[CHGNet 0.3.0 (machine-learned potential)] C2 Ge3 Pb1 (space group P3m1, no. 156), -1.5% biaxial strain in the (11-20) plane (remark: doubtful: it relaxed to a cell whose proportions differ from the given one's by over 8%): strain energy per atom = 2.401 meV/atom, ⟨σ∥⟩ (tension positive) = -1.146 GPa
[DFT-PBEsol] Br2 Cd1 I4 In1 Rb1 (space group C2, no. 5), -1.5% biaxial strain in the (001) plane: strain energy per atom = 1.434 meV/atom, ⟨σ∥⟩ (tension positive) = -0.353 GPa
[PET-OMAD-S (machine-learned potential)] La1 O1 S1 (space group Cmce, no. 64), -3.6% biaxial strain in the (010) plane, other dimensions held: strain energy per atom = 28.11 meV/atom, ⟨σ∥⟩ (tension positive) = -6.869 GPa
[SevenNet-0 (machine-learned potential)] Nb2 O6 Sr1 (space group P3̄1m, no. 162), -0.8% biaxial strain in the (0001) plane: strain energy per atom = 1.309 meV/atom, ⟨σ∥⟩ (tension positive) = -1.743 GPa
[rev-vdW-DF2] Mo3 Nb1 Se7 Te1 (space group P3m1, no. 156), +2% biaxial strain in the (0001) plane, other dimensions held: strain energy per atom = 9.931 meV/atom, ⟨σ∥⟩ (tension positive) = 3.753 GPa
[PET-OMat-S+D3(BJ) (machine-learned potential)] rhombohedral Bi₂Se₃, +1% uniaxial strain along [11-20]: strain energy per atom = 0.505 meV/atom, σ (uniaxial, tension positive) = 0.557 GPa
[SevenNet-l3i5 (machine-learned potential)] BaAg2Ge2 (space group I4/mmm), +1.6% uniaxial strain along [100]: strain energy per atom = 0.995 meV/atom, σ (uniaxial, tension positive) = 0.830 GPa
[DFT (r2SCAN)] Al4 Hf2 Y1 (space group I4/mmm, no. 139), +1.6% biaxial strain in the (001) plane, other dimensions held: strain energy per atom = 7.639 meV/atom, ⟨σ∥⟩ (tension positive) = 3.743 GPa
[SevenNet-l3i5 (machine-learned potential)] Cr1 Pt7 (space group I4/mmm, no. 139), -3% uniaxial strain along [001]: strain energy per atom = 5.384 meV/atom, σ (uniaxial, tension positive) = -3.547 GPa
[DFT-PBEsol] inverse spinel Mg₂TiO₄ (space group Imma, no. 74), +3% biaxial strain in the (001) plane, other dimensions held: strain energy per atom = 18.91 meV/atom, ⟨σ∥⟩ (tension positive) = 9.248 GPa
[DFT-PBEsol] pyrochlore In₂Ge₂O₇, +1.5% biaxial strain in the (111) plane: strain energy per atom = 3.900 meV/atom, ⟨σ∥⟩ (tension positive) = 4.121 GPa
[vdW-DF3-opt2] Hg3 Pb1 S1 Se3 (space group P3m1, no. 156), -4.5% biaxial strain in the (0001) plane: strain energy per atom = 25.50 meV/atom, ⟨σ∥⟩ (tension positive) = -2.968 GPa
[PET-OMAD-S (machine-learned potential)] Ga4 Pd2 Sc1 (space group R3̄m, no. 166), +2% uniaxial strain along [11-20]: strain energy per atom = 1.891 meV/atom, σ (uniaxial, tension positive) = 1.907 GPa
[MACE-MPA-0 (machine-learned potential)] CoPdNi (space group Imm2), +1.6% biaxial strain in the (001) plane: strain energy per atom = 6.092 meV/atom, ⟨σ∥⟩ (tension positive) = 4.769 GPa
[SevenNet-l3i5 (machine-learned potential)] Nb2SbO7F (space group Cmmm), -3% biaxial strain in the (001) plane: strain energy per atom = 41.87 meV/atom, ⟨σ∥⟩ (tension positive) = -19.60 GPa
[SevenNet-l3i5 (machine-learned potential)] Al1 Fe3 (space group I4/mmm, no. 139), -1% biaxial strain in the (001) plane: strain energy per atom = 0.722 meV/atom, ⟨σ∥⟩ (tension positive) = -0.897 GPa
[DFT (r2SCAN)] tetragonal LaVO4 (space group I41/amd), -1% uniaxial strain along [100]: strain energy per atom = 0.974 meV/atom, σ (uniaxial, tension positive) = -1.813 GPa
[rev-vdW-DF2] Pt1 S3 Se3 Sn2 (space group P3m1, no. 156), +1.6% biaxial strain in the (0001) plane: strain energy per atom = 4.593 meV/atom, ⟨σ∥⟩ (tension positive) = 1.970 GPa
[PET-MAD-S 1.6 (machine-learned potential)] C5 Si2 Ti1 V2 (space group P3m1, no. 156), -0.5% biaxial strain in the (0001) plane: strain energy per atom = 0.658 meV/atom, ⟨σ∥⟩ (tension positive) = -1.878 GPa
[SevenNet-l3i5+D3(BJ) (machine-learned potential)] Ga3AlN3P (space group R3m), -0.5% biaxial strain in the (0001) plane: strain energy per atom = 0.507 meV/atom, ⟨σ∥⟩ (tension positive) = -1.305 GPa
[EAM (force field)] A15 Zr₃Au, -2% biaxial strain in the (110) plane: strain energy per atom = 4.669 meV/atom, ⟨σ∥⟩ (tension positive) = -1.690 GPa
[PET-OMat-S (machine-learned potential)] As5 B6 Sb1 (space group Pm, no. 6), -1% biaxial strain in the (100) plane: strain energy per atom = 2.829 meV/atom, ⟨σ∥⟩ (tension positive) = -3.109 GPa
[MACE-MPA-0 (machine-learned potential)] EuAgTeF (space group P4/nmm), -1.5% uniaxial strain along [110]: strain energy per atom = 0.963 meV/atom, σ (uniaxial, tension positive) = -0.913 GPa
[CHGNet 0.3.0 (machine-learned potential)] La₂Zr₂O₇ pyrochlore, +2% biaxial strain in the (001) plane, other dimensions held: strain energy per atom = 11.22 meV/atom, ⟨σ∥⟩ (tension positive) = 6.119 GPa
[SevenNet-l3i5 (machine-learned potential)] Y2Zr2O7 (space group Fd-3m), +1.2% uniaxial strain along [001]: strain energy per atom = 1.497 meV/atom, σ (uniaxial, tension positive) = 2.969 GPa
[MACE-MPA-0 (machine-learned potential)] 4H-GeC (space group P6₃mc, no. 186), -4.5% uniaxial strain along [0001], other dimensions held: strain energy per atom = 30.92 meV/atom, σ (uniaxial, tension positive) = -18.46 GPa
[rev-vdW-DF2] O2 Se1 (space group P2₁2₁2₁, no. 19), +2.4% shear strain between [100] and [001]: strain energy per atom = 0.462 meV/atom, shear stress σs = 0.420 GPa
[PET-OMat-S (machine-learned potential)] Ir1 Ni5 Ta1 Ti1 (space group Pmm2, no. 25), -1.5% biaxial strain in the (010) plane: strain energy per atom = 6.364 meV/atom, ⟨σ∥⟩ (tension positive) = -5.582 GPa
[DFT-PBEsol] GaIn5As3Sb3 (space group Pmm2), +3.6% uniaxial strain along [100], other dimensions held: strain energy per atom = 9.963 meV/atom, σ (uniaxial, tension positive) = 2.806 GPa
[MACE-MPA-0 (machine-learned potential)] L12 Fe₃Pt (space group Pm3̄m, no. 221), +4.5% uniaxial strain along [110], other dimensions held: strain energy per atom = 19.98 meV/atom, σ (uniaxial, tension positive) = 10.46 GPa
[PET-OMat-S (machine-learned potential)] Ti2TaNbCo4Al4 (space group Cm), -1.5% biaxial strain in the (001) plane: strain energy per atom = 5.327 meV/atom, ⟨σ∥⟩ (tension positive) = -4.011 GPa
[hybrid DFT (HSE06)] Cu1 Zn7 (space group Fmmm, no. 69), -1.5% biaxial strain in the (010) plane (remark: doubtful): strain energy per atom = 3.539 meV/atom